Simulation summary

crystal & functional & remark & reaction energy (each species adsorbed separately) [eV] \\
\hline
elementary step CH$_{2}$CHCHC* → CHCHCHC* + H* on the Al/Cu-terminated η2-CuAl(001) surface, with cell axes ordered b < c < a & RPBE//rev-vdW-DF2 & not checked against measurements & 0.48 \\